Calculated properties

tetragonal CrPd₆Te₂ (I4mm, tetragonal) was studied in r2SCAN, where its N_3d(EF) of Cr in states/(eV·Cr atom) equals 1.78, its N_4d(EF) of Pd in states/(eV·Pd atom) equals 0.52, its N_5s(EF) of Te in states/(eV·Te atom) equals 0.038 and its N_5p(EF) of Te in states/(eV·Te atom) equals 0.69.

tetragonal CaPt₅As (P4/mmm, tetragonal) was studied in r2SCAN, where its N_3d(EF) of Ca in states/(eV·Ca atom) equals 0.085, its N_5d(EF) of Pt in states/(eV·Pt atom) equals 0.30, its N_4s(EF) of As in states/(eV·As atom) equals 0.041 and its N_4p(EF) of As in states/(eV·As atom) equals 0.15.

monoclinic Y₆Si₂AsSe₃ (C2/m, monoclinic) was studied in r2SCAN, where its N_4d(EF) of Y in states/(eV·Y atom) equals 0.28, its N_3p(EF) of Si in states/(eV·Si atom) equals 0.091, its N_4s(EF) of As in states/(eV·As atom) equals 0.001, its N_4p(EF) of As in states/(eV·As atom) equals 0.048 and its N_4p(EF) of Se in states/(eV·Se atom) equals 0.041.

cubic Hf₃Ta₃N (Fd3̄m, cubic) was studied in r2SCAN, where its N_5d(EF) of Hf in states/(eV·Hf atom) equals 0.77, its N_5d(EF) of Ta in states/(eV·Ta atom) equals 0.96 and its N_2p(EF) of N in states/(eV·N atom) equals 0.097.

Within r2SCAN, monoclinic Ta₁₁Ga₄ (P2/m, monoclinic) is found to have a N_5d(EF) of Ta in states/(eV·Ta atom) of 0.68, a N_4s(EF) of Ga in states/(eV·Ga atom) of 0.020 and a N_4p(EF) of Ga in states/(eV·Ga atom) of 0.10.

monoclinic Ce₆PuMg₂ (C2/m, monoclinic) was studied in r2SCAN, where its N_5d(EF) of Ce in states/(eV·Ce atom) equals 0.50, its N_4f(EF) of Ce in states/(eV·Ce atom) equals 1.10, its N_6d(EF) of Pu in states/(eV·Pu atom) equals 0.27 and its N_5f(EF) of Pu in states/(eV·Pu atom) equals 0.59.

Within r2SCAN, trigonal Sc₂Pd₄GaAl (P3̄m1, trigonal) is found to have a N_3d(EF) of Sc in states/(eV·Sc atom) of 0.90, a N_4d(EF) of Pd in states/(eV·Pd atom) of 0.17, a N_4s(EF) of Ga in states/(eV·Ga atom) of 0.042, a N_4p(EF) of Ga in states/(eV·Ga atom) of 0.86 and a N_3p(EF) of Al in states/(eV·Al atom) of 0.94.

Within r2SCAN, tetragonal La₃MgAg₄ (P4/mmm, tetragonal) is found to have a N_5d(EF) of La in states/(eV·La atom) of 1.35, a N_4f(EF) of La in states/(eV·La atom) of 0.14 and a N_4d(EF) of Ag in states/(eV·Ag atom) of 0.070.

rhombohedral Ba₂MgAu₆Al (R3̄m, rhombohedral) was studied in r2SCAN, where its N_5d(EF) of Ba in states/(eV·Ba atom) equals 0.61, its N_5d(EF) of Au in states/(eV·Au atom) equals 0.056 and its N_3p(EF) of Al in states/(eV·Al atom) equals 0.40.

rhombohedral Ca₂CdOsO₆ (R3, rhombohedral) was studied in r2SCAN, where its N_3d(EF) of Ca in states/(eV·Ca atom) equals 0.044, its N_4d(EF) of Cd in states/(eV·Cd atom) equals 0.022, its N_5d(EF) of Os in states/(eV·Os atom) equals 1.42 and its N_2p(EF) of O in states/(eV·O atom) equals 0.25.

Within r2SCAN, ScZrSe3 (C2/m) is found to have a N_3d(EF) of Sc in states/(eV·Sc atom) of 0.51, a N_4d(EF) of Zr in states/(eV·Zr atom) of 1.05 and a N_4p(EF) of Se in states/(eV·Se atom) of 0.089.

Within r2SCAN, orthorhombic MgNi₅As₂ (Immm, orthorhombic) is found to have a N_3d(EF) of Ni in states/(eV·Ni atom) of 0.69, a N_4s(EF) of As in states/(eV·As atom) of 0.031 and a N_4p(EF) of As in states/(eV·As atom) of 0.41.

monoclinic SrMgZn (P2₁/c, monoclinic) was studied in r2SCAN, where its N_4d(EF) of Sr in states/(eV·Sr atom) equals 0.90 and its N_3d(EF) of Zn in states/(eV·Zn atom) equals 0.005.

Within r2SCAN, rhombohedral TiWC₂ (R3̄m, rhombohedral) is found to have a N_3d(EF) of Ti in states/(eV·Ti atom) of 0.34, a N_5d(EF) of W in states/(eV·W atom) of 0.50 and a N_2p(EF) of C in states/(eV·C atom) of 0.13.

CaY2Mg6 (P6/mmm) was studied in r2SCAN, where its N_3d(EF) of Ca in states/(eV·Ca atom) equals 0.81 and its N_4d(EF) of Y in states/(eV·Y atom) equals 1.62.

Within r2SCAN, tetragonal CaCoRuP₂ (I4̄m2, tetragonal) is found to have a N_3d(EF) of Ca in states/(eV·Ca atom) of 0.31, a N_3d(EF) of Co in states/(eV·Co atom) of 0.44, a N_4d(EF) of Ru in states/(eV·Ru atom) of 0.37 and a N_3p(EF) of P in states/(eV·P atom) of 0.24.

Within r2SCAN, hexagonal Ho₂Zn₁₇ (P6₃/mmc, hexagonal) is found to have a N_5d(EF) of Ho in states/(eV·Ho atom) of 0.75 and a N_3d(EF) of Zn in states/(eV·Zn atom) of 0.006.

cubic TiVMoMn (F4̄3m, cubic) was studied in r2SCAN, where its N_3d(EF) of Ti in states/(eV·Ti atom) equals 1.10, its N_3d(EF) of V in states/(eV·V atom) equals 0.60, its N_4d(EF) of Mo in states/(eV·Mo atom) equals 0.45 and its N_3d(EF) of Mn in states/(eV·Mn atom) equals 1.02.

orthorhombic TaCrB₃ (Cmcm, orthorhombic) was studied in r2SCAN, where its N_5d(EF) of Ta in states/(eV·Ta atom) equals 0.43, its N_3d(EF) of Cr in states/(eV·Cr atom) equals 1.16 and its N_2p(EF) of B in states/(eV·B atom) equals 0.079.

Within r2SCAN, orthorhombic La₃Ni₂Cu₃ (Cmcm, orthorhombic) is found to have a N_5d(EF) of La in states/(eV·La atom) of 0.96, a N_4f(EF) of La in states/(eV·La atom) of 0.084, a N_3d(EF) of Ni in states/(eV·Ni atom) of 0.36 and a N_3d(EF) of Cu in states/(eV·Cu atom) of 0.084.

tetragonal Ti₅ZnGa₄ (P4/mmm, tetragonal) was studied in r2SCAN, where its N_3d(EF) of Ti in states/(eV·Ti atom) equals 0.83, its N_3d(EF) of Zn in states/(eV·Zn atom) equals 0.013, its N_4s(EF) of Ga in states/(eV·Ga atom) equals 0.011 and its N_4p(EF) of Ga in states/(eV·Ga atom) equals 0.14.

Within r2SCAN, rhombohedral Y₂Zn₁₆Al (R3m, rhombohedral) is found to have a N_4d(EF) of Y in states/(eV·Y atom) of 0.52, a N_3d(EF) of Zn in states/(eV·Zn atom) of 0.005 and a N_3p(EF) of Al in states/(eV·Al atom) of 0.18.

tetragonal ScW₂Tc₃ (P4/mmm, tetragonal) was studied in r2SCAN, where its N_3d(EF) of Sc in states/(eV·Sc atom) equals 0.17, its N_5d(EF) of W in states/(eV·W atom) equals 0.28 and its N_4d(EF) of Tc in states/(eV·Tc atom) equals 0.24.

Within r2SCAN, Au6GaBi (P4/mmm) is found to have a N_5d(EF) of Au in states/(eV·Au atom) of 0.10, a N_4s(EF) of Ga in states/(eV·Ga atom) of 0.071, a N_4p(EF) of Ga in states/(eV·Ga atom) of 0.46, a N_6s(EF) of Bi in states/(eV·Bi atom) of 0.010 and a N_6p(EF) of Bi in states/(eV·Bi atom) of 0.75.